Computed values

Calculations on the Sn monomer at an A step (square microfacet) on Pd(111) with transition-state theory on PBEsol (remark: the same calculation in r2SCAN+rVV10 missed its lab check on barriers; the prefactor is assumed, and may be tenfold off) yield a step-down rate per path via exchange with a step-edge atom at 25 °C of 9.9e+06 s⁻¹, a step-down rate per path via exchange with a step-edge atom at 100 °C of 1.1e+08 s⁻¹, a step-down rate per path via exchange with a step-edge atom at 250 °C of 1.8e+09 s⁻¹ and a step-down rate per path via exchange with a step-edge atom at 400 °C of 8.4e+09 s⁻¹.